DFT results

Crystal	Symmetry	System	Method	Remark	Average electron effective mass [m_0]
GaAl4P4As	#160	-	r²SCAN	-	0.33
Hf2TiSnO8	#3	-	r²SCAN	doubtful	1.37
TiPt2TeSSe4	-	sheet	r²SCAN	doubtful: the gap is so narrow that the bands may be inverted	0.22
La2YScO6	#146	-	PW91	-	1.73